Simulation summary

| compound | space group | case | method | remark | result | experiment |
|---|---|---|---|---|---|---|
| FePd2Au | P4/mmm | - | OFR2 | - | net magnetic moment 0.92 μB/atom | - |
| orthorhombic Cd₂MgO₃ | Cmc2₁ | neutral O vacancy, O-rich | DFT-HSE06 | - | formation energy 3.10 eV | - |
| monoclinic BaB₂S₄ | Cc | (010) surface plane | r2SCAN+rVV10 | - | surface energy 0.33 J/m2 | - |
| monoclinic GaY₆Se₄S | C2/m | - | r2SCAN+rVV10 | - | bulk modulus 80 GPa | - |
| orthorhombic molybdenum digermanide | Pnma | single zinc impurity atom | DFT-r2SCAN | - | heat of solution of Zn on Ge's site 0.80 eV; heat of solution of Zn on Ge's site at saturation 0.85 eV; change of volume by one atom of Zn on Ge's site -0.4 Å³ | - |
| orthorhombic MoTaB₃ | Cmcm | (131) surface plane | the study of adsorption in HSE06 (starting from r2SCAN's structures) | - | adsorption energy of H by HSE06 -0.36 eV; adsorption energy of S by HSE06 -1.98 eV; adsorption energy of H less that of S by HSE06 1.62 eV | - |
| Li2MnSiO4 | Pmn21 | neutral O vacancy | r2SCAN+U | - | change of the net moment by a vacancy 0.00 μB | - |
| Na3HfNbSi3O12 | Cc | (010) surface | r2SCAN+rVV10 | perhaps lowered by a distortion | surface energy 1.54 J/m2 | - |
| tetragonal Zn₄Au | I4/m | (123) surface plane | DFT-r2SCAN | - | work function 4.25 eV | - |
| monoclinic Al₈Ag₈PoS₁₅ | C2 | - | DFT-r2SCAN | with spin-orbit coupling | energy above competing phases 36 meV/atom | - |
| Hf2Ni3Si | R-3m | (01-12) surface, no spin | DFT-r2SCAN | - | surface energy 2.19 J/m2 | - |
| triclinic In₇PtAg₈Te₈Se₈ | P1 | - | r2SCAN+rVV10 | - | formation energy -0.33 eV/atom | - |
| trigonal Co₃Mn₂Si | P3̄m1 | - | DFT-r2SCAN | - | largest atomic moment 3.05 μB; magnetisation 1.58 T; size of the spin polarisation at Fermi level 100 %; lead of parallel spins over the best other order 75 meV per magnetic atom | - |
| Mg6Ni16Ge7 | Fm-3m | - | DFT-r2SCAN | - | formation energy -0.36 eV/atom | - |
| orthorhombic ordered Hf₂.₅Zr₁.₅N | Ibam | (021) surface plane | DFT-r2SCAN | on (021), O nearest to Hf and Zr, H to Hf | barrier to splitting adsorbed H2O in r2SCAN 0.00 eV; transition-state energy for splitting H2O in r2SCAN -0.838 eV | - |
| monoclinic Zn₂CdTe₃ | Cc | - | r2SCAN+rVV10 | - | electron mass in the lightest direction 0.11 mₑ; electron mass in the heaviest direction 0.11 mₑ; electrons' distance to the next band at their edge 0.60 eV; electrons' least distance to the next band, among the states near their edge 0.52 eV; distance from the electrons' edge to the other spin's 0.00 eV; hole mass in the lightest direction 0.46 mₑ | - |
| orthorhombic InHf₃N | Cmcm | single vanadium impurity atom | DFT-r2SCAN | - | heat of solution of V 0.35 eV; heat of solution of V at saturation 0.35 eV; change of volume by one atom of V -4.3 Å³ | - |
| monoclinic GeAs₂Se₄ | Cm | - | rev-vdW-DF2 | - | net magnetic moment 0.00 μB/atom | - |
| monoclinic YLiI₄ | P2/m | - | r2SCAN+U ΔSCF, scaled to measurement | - | estimated energy of Ce³⁺'s lowest 4f-5d absorption 2.75 eV | - |
| orthorhombic NiNbB | Cmcm | - | DFT-r2SCAN | - | computed band gap 0.00 eV | - |
| orthorhombic V₅FePbO₁₁ | Cmc2₁ | - | r2SCAN+U | - | volume 10.8 Å³/atom | - |
| tetragonal IrNi₂V | P4/mmm | (221) surface plane, no spin | DFT-PBEsol | - | surface energy 2.89 J/m2 | - |
| 3R beta-CuSCN | R3m | interstitial H | r2SCAN, against HSE06's band edges | - | defect's deepest level, from the nearer band edge 1.10 eV; defect's acceptor level, above the valence-band top 1.10 eV; formation energy of interstitial H⁺ at the valence-band top 1.26 eV | - |
| Pb2CdTeO6 | P21/c | - | DFT-r2SCAN | - | density 8.80 g/cm³; energy above competing phases 15 meV/atom; cohesive energy 3.87 eV/atom | Pb2CdTeO6 (monoclinic): density 8.932 g/cm³ (calculated from X-ray cell) |